[r2SCAN] tetragonal Zr2CoNi3Si4 (P-4m2, no. 115): elastic stiffness constant C11 = 293 GPa, elastic stiffness constant C12 = 95.2 GPa, elastic stiffness constant C13 = 162 GPa, elastic stiffness constant C33 = 250 GPa, elastic stiffness constant C44 = 103 GPa, elastic stiffness constant C66 = 93.9 GPa
[r2SCAN] VMoSi4 (C2/m): elastic stiffness constant C46 = 6.0 GPa
[r2SCAN] Ba2Cu2O5 (Pna21): elastic stiffness constant C44 = 14.7 GPa, elastic stiffness constant C55 = 35.0 GPa, elastic stiffness constant C66 = 14.5 GPa
[r2SCAN] orthorhombic La4Cu3Zn (Pmm2, no. 25): elastic stiffness constant C11 = 67.9 GPa, elastic stiffness constant C12 = 37.3 GPa, elastic stiffness constant C13 = 48.8 GPa, elastic stiffness constant C22 = 76.0 GPa, elastic stiffness constant C23 = 35.5 GPa, elastic stiffness constant C33 = 76.7 GPa
[r2SCAN+rVV10] C5H5N2NaO4 (P-1): elastic stiffness constant C45 = 5.7 GPa, elastic stiffness constant C46 = 0.5 GPa, elastic stiffness constant C56 = -1.0 GPa
[r2SCAN] orthorhombic Ti3PdC (Cmcm, no. 63): elastic stiffness constant C11 = 277 GPa, elastic stiffness constant C12 = 131 GPa, elastic stiffness constant C13 = 100 GPa, elastic stiffness constant C22 = 226 GPa, elastic stiffness constant C23 = 118 GPa, elastic stiffness constant C33 = 313 GPa
[r2SCAN+U] monoclinic Cr2(PO4)(P2O7) (C2/c, no. 15): elastic stiffness constant C44 = 89.6 GPa, elastic stiffness constant C55 = 64.0 GPa, elastic stiffness constant C66 = 43.2 GPa, elastic stiffness constant C15 = -6.7 GPa, elastic stiffness constant C25 = -8.2 GPa, elastic stiffness constant C35 = -3.1 GPa
[r2SCAN] triclinic Rh4IrPt5 (P-1, no. 2): elastic stiffness constant C11 = 461 GPa, elastic stiffness constant C12 = 195 GPa, elastic stiffness constant C13 = 202 GPa, elastic stiffness constant C22 = 450 GPa, elastic stiffness constant C23 = 211 GPa, elastic stiffness constant C33 = 446 GPa
[r2SCAN] cubic YTi2Al20 (Fd-3m, no. 227): elastic stiffness constant C11 = 163 GPa, elastic stiffness constant C12 = 60.9 GPa, elastic stiffness constant C44 = 72.9 GPa
[r2SCAN] monoclinic BaYBS4 (P21/m, no. 11) (remark: elastically unstable): elastic stiffness constant C11 = 89.3 GPa, elastic stiffness constant C12 = 30.4 GPa, elastic stiffness constant C13 = 32.6 GPa, elastic stiffness constant C22 = 91.2 GPa, elastic stiffness constant C23 = 27.5 GPa, elastic stiffness constant C33 = 109 GPa
[r2SCAN] rhombohedral CoNi2Cu (R-3m, no. 166): elastic stiffness constant C11 = 377 GPa, elastic stiffness constant C12 = 144 GPa, elastic stiffness constant C13 = 110 GPa, elastic stiffness constant C33 = 366 GPa, elastic stiffness constant C44 = 67.9 GPa, elastic stiffness constant C14 = 37.7 GPa
[r2SCAN+rVV10] Sn3TeSe6 (P21/m): elastic stiffness constant C46 = 6.6 GPa